Simulation summary

DFT (r2SCAN) predicts that the neutral S vacancy (V_{S}) (site 3 of 3) in Pb7S5Se2 (R-3m) (42-atom host supercell, chemical potentials taken from the elemental phases) has a formation energy of 2.51 eV.

DFT (r2SCAN) gives the neutral Pd vacancy (V_{Pd}) (13-fold site) in ordered PdGa0.25Al0.75 (R3) (periodic cell with 32 atoms) a mean outward shift of the defect site's first shell of neighbours of -0.040 Å and a largest shift of a host atom of 0.131 Å.

PET-OMat-S (machine-learned potential) predicts that Tl2RuCl2Br4 (C2/m) has a formation energy of -0.80 eV per atom.

DFT (PBEsol) predicts that the (001) Nb5GaSn2 surface (C2/c) (11.5 Å thick layer) has a density of states within about 0.2 eV of the Fermi level of 0.743 states/eV per atom.

DFT (r2SCAN) predicts that the (110) surface of Ba2FeBiO6 (Fm-3m) (8.7 Å film) (remark: not the ground state) has an ionization energy of 5.09 eV.

SOGGA11 predicts that Nb4Co3 (P6/mmm) has a volume of 14.7 Å³ per atom.

DFT (LDA) predicts that the (001) surface of Ti2Ni (I4/mmm) (14.4 Å film) (remark: doubtful: it includes the strain energy of another functional's geometry) has a surface energy of 3.03 J/m².

PET-MAD-S 1.6 (machine-learned potential) gives CsK2CdF5 (Immm) (remark: without LO-TO splitting) a highest zone-center phonon of 461 cm⁻¹.

DFT (r2SCAN) gives Tl-site Cd (Cd_{Tl}) in TlSn2Br5 (Fmmm) (on 1 of 4 sublattice sites) a net spin moment of the cell of 1.001 μB and a largest spin moment on one atom of 0.341 μB.

r2SCAN+D3(BJ) predicts that a sheet of HfVS2Se2 (Pm) (2 layers) has a mean distance to the nearest neighbour of 2.467 Å, a height between the outermost atoms of 9.042 Å and a mean spacing of the layers of 5.984 Å.

DFT (LDA) gives Si-site Li (Li_{Si}) in tetragonal SiS2 (I-42d) (on 1 of 8 sublattice sites) a net spin moment of the cell of 1 μB and a largest spin moment on one atom of 0.256 μB.

DFT (PBEsol) gives Ta2VNi6Zn3 (Cmmm) a volume of 12.3 Å³ per atom.

DFT (r2SCAN) predicts that Pd3Ni (P4/mmm) has a density of states within about 0.4 eV of the Fermi level of 0.989 states/eV per atom, a spin polarisation near the Fermi level of -50.44 % and a largest spin moment on one atom of 1.097 μB.

DFT (PBEsol) gives the (010) InGa3N3As surface (Cm) (5.2 Å thick layer) a surface energy of 0.75 J/m².

hybrid DFT (HSE06) gives the (101) Y4ScAg5 surface (P4/mmm) (10.3 Å thick layer) (remark: doubtful: it includes the strain energy of another functional's geometry) a surface energy of 1.30 J/m².

DFT (LDA) gives Pd-site Au (Au_{Pd}) in VPd12 (Im-3) (on 1 of 24 sublattice sites) (remark: doubtful: it includes the strain energy of another functional's geometry) a substitution energy of -0.07 eV.

DFT (r2SCAN) predicts that YScPd2 (Fm-3m) has a density of states within about 0.4 eV of the Fermi level of 0.633 states/eV per atom.

DFT (r2SCAN) gives the (100) Zr2N2O surface (I4/mmm) (8.0 Å thick layer) a surface energy of 1.12 J/m².

DFT (r2SCAN) predicts that the (11-20) TiVInC surface (P6_3mc) (4.6 Å thick layer) has a density of states within about 0.2 eV of the Fermi level of 0.453 states/eV per atom.

r2SCAN+D3(BJ)-ATM predicts that S substituting for Br in VBr2I (Cmcm) (1 in 16) has a net spin moment of the cell of 15 μB and a largest spin moment on one atom of 1.942 μB.

hybrid DFT (HSE06) gives KRhS2 (C2/m) a shear modulus (Hill average) of 40.48 GPa, a Young's modulus (Hill average) of 102.5 GPa, a Poisson's ratio (Hill average) of 0.266, a longitudinal speed of sound in a polycrystal of 5.456 km/s, a transverse speed of sound in a polycrystal of 3.081 km/s and an elastic Debye temperature of 375.5 K.

LAK predicts that Ti-site Hf (Hf_{Ti}) (site 1 of 2) in NbWTi2O8 (Pmmm) (on 1 of 6 sublattice sites) has a density of states within about 0.4 eV of the Fermi level of 0.507 states/eV per atom.

DFT (PBEsol) gives the (101) surface of Fe6Co2N (I4/mmm) (4.1 Å film) a work function of 4.84 eV.

DFT (PBEsol) gives KAsSeO6 (P312) an electron effective mass of 0.62 electron masses.

DFT (r2SCAN) gives Ca substituting for Y in YCuS2 (P21/c) (1 in 8) a lattice constant a of 6.393 Å, a lattice constant b of 6.985 Å, a lattice constant c of 6.763 Å, a mean distance from the doped site to its 11 nearest neighbours of 3.044 Å and a change in volume per atom of 0.778 %.

hybrid DFT (HSE06) predicts that Mg8MnNi15 (R-3m) has a density of states within about 0.4 eV of the Fermi level of 0.283 states/eV per atom and a largest spin moment on one atom of 3.867 μB.

hybrid DFT (HSE06) predicts that the neutral Ni vacancy (V_{Ni}) (site 1 of 3) in Ni3Si (I4/mmm) (periodic cell with 32 atoms) has a density of states within about 0.4 eV of the Fermi level of 0.524 states/eV per atom.

HSE12s gives the (110) AlN surface (P4_2/mnm) (9.4 Å thick layer) a calculated band gap of 3.53 eV. In experiments on bulk AlN (phase not stated), the band gap is 6.2 eV (extrapolated to 0 K, Varshni fit).

optB88-vdW gives the (001) La2CrO6 surface (C2/c) (4.0 Å thick layer) an electron affinity of 2.75 eV.

DFT (r2SCAN) gives the (100) Pd4AgSn surface (C2/m) (16.8 Å thick layer) a density of states within about 0.2 eV of the Fermi level of 0.421 states/eV per atom.

DFT (r2SCAN) gives a neutral Rh vacancy in SrMg2Rh2 (I4/mmm) (25-atom cell) a density of states within about 0.4 eV of the Fermi level of 0.417 states/eV per atom.

DFT (r2SCAN) predicts that the neutral Cl vacancy (V_{Cl}) in Li2TlBiCl6 (R-3) (periodic cell with 30 atoms) has a net spin moment of the cell of 1 μB and a largest spin moment on one atom of 0.373 μB.